Simulation summary

When a lanthanum-for-strontium substitution (LaSr) in B1 Ca1 N3 Sr2 in P4/mmm, No. 123 (growth conditions giving the lowest defect formation energy) is calculated with r2SCAN with HSE06 band edges, the formation energy with the Fermi level at midgap is 0.00 eV.
When Tm on Hg's site in HgGa4As4Se in R3m (in the growth that favours it most) is calculated with r2SCAN+rVV10 with HSE06 band edges, the formation energy with the Fermi level at midgap is 1.46 eV.
We ran r2SCAN+rVV10 with HSE06 band edges on a tellurium-site vacancy (VTe) in defect chalcopyrite CdAl2Te4 in I-4, No. 82 (growth conditions giving the lowest defect formation energy) and found that its formation energy with the Fermi level at midgap is 1.94 eV.
We ran r2SCAN+rVV10 with HSE06 band edges on a fluorine-for-selenium substitution (FSe) in Ga2 Se4 Te1 in I4/m, No. 87 (growth conditions giving the lowest defect formation energy) and found that its formation energy with the Fermi level at midgap is 1.62 eV.
When S vacancy in GaS in P-6m2 (site 2g at 0 0 0.35, in the growth that favours it most) is calculated with r2SCAN+rVV10 with HSE06 band edges, the formation energy with the Fermi level at midgap is 1.59 eV.
When Si vacancy in MgCdSi2As4 in I-4 (site 2d at 0 0.5 0.75, in the growth that favours it most) is calculated with r2SCAN with HSE06 band edges (remark: further charges may be stable), the formation energy with the Fermi level at midgap is 2.23 eV.
When interstitial Li in As2O5 in P212121 (in equilibrium with the phases into which the crystal would decompose) is calculated with r2SCAN with HSE06 band edges (remark: further charges may be stable), the formation energy with the Fermi level at midgap is -0.36 eV.
We ran r2SCAN with HSE06 band edges on a cobalt-for-gallium substitution (CoGa) in Al1 Ga3 N4 in Pm, No. 6 (1b lattice site, (x, y, z) = (0.0, 0.5, 0.5), growth limit where this defect forms most easily) and found that its formation energy with the Fermi level at midgap is 2.45 eV.